Task: estimate the DFT (PBEsol) result for Rb2MnBr4 [I4/mmm, no. 139] (remark: not the ground state).
Answer: formation energy -1.44 eV per atom

Task: estimate the HISS result for C4H16Cl4FeN2 [P21/c, no. 14] (at a pressure of 1.5 GPa).
Answer: theoretical band gap E_g 5.12 eV

Task: estimate the hybrid DFT (HSE06) result for Y3Sc3Ta2O14 [C2, no. 5].
Answer: theoretical direct band gap 5.270 eV

Task: estimate the SevenNet-0 (machine-learned potential) result for MgGd3O [R-3m, no. 166].
Answer: C44 30.39 GPa, VRH Poisson's ratio 0.290, v_L (polycrystal) 3.610 km/s, transverse sound velocity v_t of the polycrystalline aggregate 1.964 km/s and θ_D from the mean sound velocity 228.1 K

Q: What does hybrid DFT (HSE06) give for Cd2ScBiO6 [R3]?
A: The formation energy is -1.67 eV per atom.

Q: What does hybrid DFT (HSE06) give for Ga5Bi2AsSb2 [I-4m2]?
A: The theoretical band gap E_g is 0.00 eV.

Task: estimate the TASK result for Ni3AgCuGa3 [Pmm2, no. 25] (at a pressure of 12 GPa).
Answer: density of states within about 0.2 eV of the Fermi energy 0.411 states/eV per atom

Task: estimate the optB86b-vdW result for BeSe2 [Pnnm, no. 58] (at a pressure of 2 GPa).
Answer: atomic volume 17.3 A^3/atom

Q: What does PET-OMAD-S (machine-learned potential) give for Rb2SrCdP2 [P-4m2, no. 115]?
A: The bulk modulus B is 25 GPa.

Task: estimate the hybrid DFT (HSE06) result for In5NAs4 [I4/mmm, no. 139] (remark: doubtful: it includes the strain energy of another functional's geometry).
Answer: formation energy 0.11 eV per atom

Task: estimate the MACE-MPA-0 (machine-learned potential) result for Ni3CuAl4 [P2/m].
Answer: atomic volume 12.5 A^3/atom

Task: estimate the vdW-DF-cx result for SnPbSSe [Pm, no. 6].
Answer: average electron effective mass 0.20 m0

Q: What does DFT (PBEsol) give for HgPb3S2SeTe [I4mm, no. 107]?
A: The atomic volume is 27.7 A^3/atom.

Q: What does MACE-MPA-0 (machine-learned potential) give for Cu2ScIn5P4S4 [I-42m, no. 121]?
A: The atomic volume is 24.2 A^3/atom.

Q: What does hybrid DFT (HSE06) give for SiSe [Cm] (on the lattice of SiTe) (remark: doubtful)?
A: The theoretical band gap E_g is 0.63 eV.

Task: estimate the PET-OMAD-S (machine-learned potential) result for CaAu4Ag2 [I4/mmm].
Answer: lowest ω_opt(Γ) (< 0 if imaginary) 46.83 cm-1

Q: What does DFT (r2SCAN) give for Nb3Mo2Ru [Cmmm, no. 65]?
A: The density of states within about 0.4 eV of the Fermi energy is 0.542 states/eV per atom.

Task: estimate the HSE06+D3 result for ScSb3Se4Te2 [Cm] (-3% uniaxial strain along [010]).
Answer: lattice constant a 20.30 angstrom, lattice parameter b 3.894 angstrom, unit cell dimension c 7.327 angstrom, ρ_calc 5.654 g/cm3, mean nearest-neighbour (NN) spacing 2.708 angstrom and minimum first-shell distance around Se 2.641 angstrom

Q: What does DFT (PBEsol) give for lanthanum chromate(V) [C2/c, no. 15] (in the unit cell of LaMoO4)?
A: The density of states within about 0.4 eV of the Fermi energy is 0.389 states/eV per atom, the spin polarization ratio near the Fermi energy is 95.85 % and the largest single-site spin moment (m_max) is 0.898 μ_B.

Task: estimate the WC result for MnGaSn [I4/mmm, no. 139] (ferromagnetic configuration).
Answer: theoretical band gap E_g 0.00 eV

Task: estimate the DFT (r2SCAN) result for ZnGeN2 [R3m].
Answer: lattice constant a 3.184 angstrom, unit cell dimension c 15.82 angstrom, ρ_calc 5.953 g/cm3 and mean nearest-neighbour (NN) spacing 1.872 angstrom

Task: estimate the PET-OMat-S (machine-learned potential) result for ZrMn2Pd9 [P4/mmm, no. 123].
Answer: Hill-averaged shear modulus G_H 59.46 GPa, E_VRH 156.8 GPa, C11 192.5 GPa, C12 121.6 GPa, C13 121.3 GPa and C33 184.9 GPa

Task: estimate the hybrid DFT (HSE06) result for LiScTaCoCu2Al3 [Pm, no. 6] (under biaxial strain of -0.8% in the (001) plane).
Answer: density of states within about 0.2 eV of the Fermi energy 0.456 states/eV per atom, E_strained − E_unstrained 0.772 meV/atom and average in-plane stress (tensile positive) -1.208 GPa

Task: estimate the PET-MAD-S 1.6 (machine-learned potential) result for CoPt3Al12 [P4/mmm].
Answer: atomic volume 14.2 A^3/atom

Q: What does DFT (PBEsol) give for Nd2MnReSi2 [P-4m2, no. 115] (in the unit cell of Nd2MnReGe2)?
A: The mean nearest-neighbour (NN) spacing is 2.645 angstrom and the average distance from the Si site to its 4 nearest neighbors is 2.458 angstrom.

Q: What does hybrid DFT (HSE06) give for Cs2FeF5 [P4/mmm, no. 123] (remark: doubtful: it includes the strain energy of another functional's geometry)?
A: The formation energy is -2.85 eV per atom.

Task: estimate the MACE-MPA-0+D3(BJ) (machine-learned potential) result for Sr3Bi2O4Te2 [R-3m].
Answer: atomic volume 21.3 A^3/atom

Q: What does MACE-MPA-0+D3(BJ) (machine-learned potential) give for ordered Mg0.5Hg0.5MnTe2 [R3m, no. 160] (remark: not the ground state; without LO-TO splitting)?
A: The highest optical phonon frequency at Γ is 256 cm-1.

Task: estimate the DFT (PBE) result for Nb3V2Ga4Sn2 [Pmmn, no. 59].
Answer: formation energy -0.06 eV per atom

Task: estimate the rev-vdW-DF2 result for Ti2ZrSe5Te [P3m1, no. 156] (under biaxial strain of +1.5% in the (0001) plane).
Answer: theoretical band gap E_g 0.00 eV

Q: What does GAM give for Nb3Cu2Al4 [C2/m]?
A: The density of states within about 0.2 eV of the Fermi energy is 0.539 states/eV per atom.

Q: What does hybrid DFT (HSE06) give for Pt2In [P63/mmc]?
A: The density of states within about 0.2 eV of the Fermi energy is 0.212 states/eV per atom.